Simulation summary

Crystal	Symmetry	Case	Method	Remark	Enthalpy difference with respect to the P3m1 structure [meV per atom]
hexagonal CoCu	#187	at 2 GPa	WC	doubtful: it includes the strain energy of another functional's geometry	93.78